First-principles data

- amorphous InGaZnO4 surface with an OH density of 6.9 nm⁻², tetrakis(dimethylamido)hafnium adsorbed, surface cell area 1.16 nm²: transition-state theory on HSE06-D3(BJ)//r2SCAN+rVV10 (remark: not checked against measurements; a lower, reacted state exists; one patch of a glass that a learned potential made; the slab has a lower form) Arrhenius activation energy of molecular desorption (250 °C) 2.63 eV, log10 of the rate constant of molecular desorption in s⁻¹ (150 °C) -8.4, log10 of the rate constant of molecular desorption in s⁻¹ (250 °C) -2.4, log10 of the rate constant of molecular desorption in s⁻¹ (350 °C) 1.7, log10 of the rate constant of molecular desorption in s⁻¹ (450 °C) 4.6
- amorphous SiO2 with 4.1 OH per nm², full inhibitor layer of pivalic acid (bound by tBuCOOH + OH* → C5H9O2* + H2O), 1.45 nm² cell, 2.8 molecules per nm²: r2SCAN+rVV10 (remark: one patch of a glass that a learned potential made; the slab has a lower form) mean length of the O-Si bonds to the surface 1.65 Å, mean Bader charge of a molecule's largest adsorbed fragment -0.83 e, change in the cell's dipole moment from the uninhibited surface (positive if its positive end points outward) 0.72 e Å